DFT results

W-on-Hf substitution near the interface between an amorphous HfO2 overlayer and a WS2 monolayer, 2.2 Å into the amorphous HfO2 from interface 1, at a site bonded to 7 O by HSE06+D3(BJ) (remark: one site in one model; one charge is only metastable; the defect moves or rebonds away from this site; this method missed its lab check) => transition level above valence band of monolayer WS2 (-1/-2) 2.86 eV, transition level below conduction band of monolayer WS2 (-1/-2) -0.79 eV, transition level above valence band of amorphous HfO2 (-1/-2) 4.13 eV, transition level below conduction band of amorphous HfO2 (-1/-2) 1.42 eV